Simulation summary

4H-SiC(0001)/MgLa interface
functional: r2SCAN with HSE06 band edges
remark: this method failed its lab check
electron barrier height: 1.31 eV
hole barrier height: 1.83 eV

LaTe(100)/cubic GeTe(100) interface
functional: r2SCAN+rVV10 with HSE06 band edges
remark: this method failed a lab check: a barrier's change between two metals on one substrate
electron barrier height: -0.02 eV
hole barrier height: 0.30 eV

β-Al₁.₅Ga₀.₅O₃/β-Al₀.₅Ga₁.₅O₃ heterostructure, strained to β-Al₀.₅Ga₁.₅O₃ (010)
functional: a dielectric-dependent hybrid+SOC
conduction-band offset (β-Al₀.₅Ga₁.₅O₃ minus β-Al₁.₅Ga₀.₅O₃): -1.010 eV
theoretical band gap of β-Al₁.₅Ga₀.₅O₃: 6.785 eV
theoretical band gap of β-Al₀.₅Ga₁.₅O₃: 5.583 eV

In₀.₂₅Al₀.₇₅As/AlP heterostructure, strained to GaAs (001)
functional: HSE06+SOC
conduction-band offset (AlP minus In₀.₂₅Al₀.₇₅As): -0.498 eV
valence-band offset (In₀.₂₅Al₀.₇₅As minus AlP): 0.593 eV
theoretical band gap of In₀.₂₅Al₀.₇₅As: 1.791 eV
theoretical band gap of AlP: 1.886 eV

GaAs(110)/YGa₂ interface
functional: r2SCAN with HSE06 band edges
remark: this method failed its lab check
electron barrier height: 0.48 eV
hole barrier height: 0.74 eV

4H-SiC with an amorphous Si₀.₈Hf₀.₂O₂ overlayer
functional: r2SCAN
remark: a learned potential made the glass
density ρ of the insulating film: 3.265 g cm⁻³
gate dielectric optical permittivity ε_opt: 2.344

C49-TiSi₂(010)/Si(001):Mo_Ti, interface site, 1.69×10¹⁴ cm⁻²
functional: HSE06
remark: the contact is strongly strained; an idealized interface; the same calculation in r2SCAN failed its lab check
E(X_Ti, second atomic layer, C49-TiSi₂) − E(main interface site): 0.00 eV
relative substitution energy, Ti site, C49-TiSi₂ bulk, vs. main interface site: 0.88 eV

amorphous Sc0.8Hf0.2O0.97N0.42 on 4H-SiC
functional: r2SCAN with hybrid band edges
remark: a learned potential made the glass
valence-band offset ΔEv (barrier for holes): 0.911 eV

InGaP₂(001)/Zr₃In interface
functional: r2SCAN with HSE06 band edges
remark: this method failed its lab check
electron barrier height: 0.65 eV
hole barrier height: 1.09 eV

HfSe₃(001) on a SnO₂(100) substrate
functional: r2SCAN+rVV10
work of separation: 0.26 J/m²
shortest nearest-neighbor distance across the interface: 3.13 angstrom
interface dipole Δ: -0.51 eV

TaO₂(110) on a Ge(100) substrate
functional: r2SCAN+rVV10
remark: this method failed a lab check: work of separation
work of separation: 1.24 J/m²

6H-SiC(0001̄)/WSi₂ interface
functional: r2SCAN with HSE06 band edges
remark: this method failed its lab check
electron barrier height: 0.98 eV
hole barrier height: 1.92 eV

TbZn(110) on a BaAg₅(112̄1) substrate
functional: r2SCAN+rVV10
work of separation: 1.79 J/m²
shortest nearest-neighbor distance across the interface: 2.48 angstrom
Φ(TbZn) − Φ(BaAg₅): 0.32 eV

P-6m2 MoP(10-11) on Pmn21 Cu2CdSiSe4(110)
functional: r2SCAN+rVV10
remark: this method failed a lab check: work of separation
work of separation: 1.42 J/m²

SrSn(001)/hexagonal Si₃N₄(101̄0) interface
functional: r2SCAN+rVV10 with HSE06 band edges
remark: this method failed a lab check: a barrier's change between two metals on one substrate
electron barrier height: 3.41 eV
hole barrier height: 2.38 eV

Nb₂CS₂/MoTe₂ monolayer
functional: r2SCAN+rVV10
energy per unit area to separate the interface into unrelaxed slabs: 0.338 J/m²
interfacial separation d_int: 3.459 angstrom
work function Φ of the contact: 5.962 eV
vacuum level (VL) shift due to the added sheet: -0.872 eV